quadruple perovskite Cu3Fe4O12Sr (space group Im-3) by r2SCAN+U -> magnitude of the O quadrupole coupling constant 6.69 MHz, frequency of the uppermost O NQR line 1.95 MHz
rhombohedral Na6P4S16Sr3 (space group R3m) by r2SCAN -> magnitude of the Sr quadrupole coupling constant 41.0 MHz, frequency of the uppermost Sr NQR line 6.55 MHz
C9H14ClNO6 (space group C2/c) by r2SCAN+rVV10 -> magnitude of the Cl quadrupole coupling constant 7.33 MHz, frequency of the uppermost Cl NQR line 3.93 MHz
tetragonal Ba2CuO6Pu (space group I4/m) by r2SCAN+U -> magnitude of the Cu quadrupole coupling constant 69.1 MHz, frequency of the uppermost Cu NQR line 34.5 MHz
α-AlB4Lu by r2SCAN -> magnitude of the Al quadrupole coupling constant 2.63 MHz, frequency of the uppermost Al NQR line 0.788 MHz
rhombohedral LaSn6Sr (space group R-3m) by r2SCAN -> magnitude of the La quadrupole coupling constant 3.95 MHz, frequency of the uppermost La NQR line 0.847 MHz
monoclinic BaCd2Cs2O4 (space group C2/m) by r2SCAN -> magnitude of the Ba quadrupole coupling constant 83.5 MHz, frequency of the uppermost Ba NQR line 42.6 MHz, EFG tensor eigenvalue V_zz for Cd -21.4 ×10²¹ V/m², asymmetry parameter η of the Cd EFG tensor 0.46
monoclinic Ca2LaScSe4 (space group P2/m) by r2SCAN+rVV10 -> magnitude of the Sc quadrupole coupling constant 1.80 MHz, frequency of the uppermost Sc NQR line 0.361 MHz
tetragonal Ag2MgSr2 (space group P4/mbm) by r2SCAN -> magnitude of the Mg quadrupole coupling constant 3.49 MHz, frequency of the uppermost Mg NQR line 1.05 MHz, EFG tensor eigenvalue V_zz for Ag 6.52 ×10²¹ V/m², asymmetry parameter η of the Ag EFG tensor 0.23
hexagonal FeGa3Ge2Zr3 (space group P-62m) by r2SCAN -> magnitude of the Ge quadrupole coupling constant 35.5 MHz, frequency of the uppermost Ge NQR line 5.92 MHz
monoclinic ordered K1.5Na0.5InBr3 (space group C2/m) by r2SCAN+rVV10 -> magnitude of the In quadrupole coupling constant 12.5 MHz, frequency of the uppermost In NQR line 2.08 MHz
triclinic Ir5Ni2Ru2 (space group P-1) by r2SCAN -> magnitude of the Ru quadrupole coupling constant 27.1 MHz, frequency of the uppermost Ru NQR line 8.08 MHz
orthorhombic SrB2O4 (strontium metaborate) (space group Pbcn) by r2SCAN -> magnitude of the B quadrupole coupling constant 2.50 MHz, frequency of the uppermost B NQR line 1.31 MHz
monoclinic GdKSiTe4 (space group P21) by r2SCAN+rVV10 -> magnitude of the Gd quadrupole coupling constant 185 MHz, frequency of the uppermost Gd NQR line 94.8 MHz, EFG tensor eigenvalue V_zz for Si 0.45 ×10²¹ V/m², asymmetry parameter η of the Si EFG tensor 0.98
trigonal ordered Ba0.5Sr0.5PdAs (space group P-3m1) by r2SCAN+rVV10 -> magnitude of the Sr quadrupole coupling constant 14.9 MHz, frequency of the uppermost Sr NQR line 2.48 MHz, EFG tensor eigenvalue V_zz for As -12.5 ×10²¹ V/m², asymmetry parameter η of the As EFG tensor 0.00, magnitude of the As quadrupole coupling constant 93.7 MHz, frequency of the uppermost As NQR line 46.8 MHz
LaSc2Cu6 (space group P6/mmm) by r2SCAN -> magnitude of the Sc quadrupole coupling constant 10.1 MHz, frequency of the uppermost Sc NQR line 2.16 MHz, EFG tensor eigenvalue V_zz for Cu 5.50 ×10²¹ V/m², asymmetry parameter η of the Cu EFG tensor 0.85, magnitude of the Cu quadrupole coupling constant 29.3 MHz, frequency of the uppermost Cu NQR line 16.3 MHz
orthorhombic Ge2Ni4Si2Ti3 (space group Immm) by r2SCAN -> magnitude of the Ge quadrupole coupling constant 36.8 MHz, frequency of the uppermost Ge NQR line 5.95 MHz, EFG tensor eigenvalue V_zz for Si -2.18 ×10²¹ V/m², asymmetry parameter η of the Si EFG tensor 0.29
orthorhombic GePd2Sb (space group Pmc21) by r2SCAN -> magnitude of the Sb quadrupole coupling constant 124 MHz, frequency of the uppermost Sb NQR line 34.4 MHz
rhombohedral Ag2BaIn2La2 (space group R-3m) by r2SCAN -> magnitude of the La quadrupole coupling constant 32.3 MHz, frequency of the uppermost La NQR line 6.92 MHz, EFG tensor eigenvalue V_zz for Ag 11.7 ×10²¹ V/m², asymmetry parameter η of the Ag EFG tensor 0.00, EFG tensor eigenvalue V_zz for In 4.15 ×10²¹ V/m², asymmetry parameter η of the In EFG tensor 0.00
orthorhombic Ag4GaZn2 (space group Cmmm) by r2SCAN -> magnitude of the Ga quadrupole coupling constant 13.1 MHz, frequency of the uppermost Ga NQR line 6.73 MHz
trigonal CaF6MgSr (space group P-31c) by r2SCAN -> magnitude of the Ca quadrupole coupling constant 2.79 MHz, frequency of the uppermost Ca NQR line 0.597 MHz, EFG tensor eigenvalue V_zz for Mg 0.25 ×10²¹ V/m², asymmetry parameter η of the Mg EFG tensor 0.00, magnitude of the Mg quadrupole coupling constant 1.22 MHz, frequency of the uppermost Mg NQR line 0.365 MHz
monoclinic K2S6Sb2U (space group C2/m) by r2SCAN+rVV10 -> magnitude of the Sb quadrupole coupling constant 37.6 MHz, frequency of the uppermost Sb NQR line 10.2 MHz
tetragonal Mn2TiV (space group P4/mmm) by r2SCAN -> magnitude of the V quadrupole coupling constant 0.830 MHz, frequency of the uppermost V NQR line 0.178 MHz, EFG tensor eigenvalue V_zz for Mn 0.33 ×10²¹ V/m², asymmetry parameter η of the Mn EFG tensor 0.00, magnitude of the Mn quadrupole coupling constant 2.63 MHz, frequency of the uppermost Mn NQR line 0.788 MHz
orthorhombic BaGe3Ni (space group Cmcm) by r2SCAN -> magnitude of the Ni quadrupole coupling constant 1.78 MHz, frequency of the uppermost Ni NQR line 0.987 MHz
K2CdPH (space group P21/m) by r2SCAN -> magnitude of the H quadrupole coupling constant 0.019 MHz, frequency of the uppermost H NQR line 0.015 MHz
tetragonal CuP3Pd4Sr2 (space group P-4m2) by r2SCAN -> magnitude of the Cu quadrupole coupling constant 15.9 MHz, frequency of the uppermost Cu NQR line 7.96 MHz
Mg2Ag6Ga (space group P42/mnm) by r2SCAN -> magnitude of the Ga quadrupole coupling constant 13.8 MHz, frequency of the uppermost Ga NQR line 6.91 MHz
rhombohedral AgS2Y (space group R-3m) by r2SCAN+rVV10 -> magnitude of the S quadrupole coupling constant 9.07 MHz, frequency of the uppermost S NQR line 4.53 MHz
tetragonal As3La2LiRh4 (space group P-4m2) by r2SCAN -> magnitude of the La quadrupole coupling constant 27.7 MHz, frequency of the uppermost La NQR line 5.93 MHz
monoclinic C4H10Cl2GaN (space group P21/c) by r2SCAN+rVV10 -> magnitude of the Ga quadrupole coupling constant 14.6 MHz, frequency of the uppermost Ga NQR line 8.26 MHz
MnSO3·3H2O (space group P212121) by r2SCAN+U+rVV10 -> magnitude of the S quadrupole coupling constant 35.2 MHz, frequency of the uppermost S NQR line 17.6 MHz
Cs2ZrBr4F2 (space group C2/m) by r2SCAN+rVV10 -> magnitude of the Zr quadrupole coupling constant 85.7 MHz, frequency of the uppermost Zr NQR line 25.7 MHz, EFG tensor eigenvalue V_zz for Br 14.3 ×10²¹ V/m², asymmetry parameter η of the Br EFG tensor 0.45, magnitude of the Br quadrupole coupling constant 107 MHz, frequency of the uppermost Br NQR line 55.2 MHz